Simulation summary

- reaction RuCl2(CO)3(g) + 1/3 Al(CH3)3(g) → Ru(s) + 1/3 AlCl3(g) + CH3Cl(g) + 3 CO(g): rev-vdW-DF2 (remark: this method missed its lab check, putting depositions too far uphill) ΔE$_{elec}$ of reaction 1.40 eV, reaction free energy ΔG(T = 200 °C, p$_{i}$ = 1 bar for each gas) -0.62 eV, reaction free energy ΔG(T = 300 °C, p$_{i}$ = 1 bar for each gas) -1.01 eV, reaction free energy ΔG(T = 400 °C, p$_{i}$ = 1 bar for each gas) -1.39 eV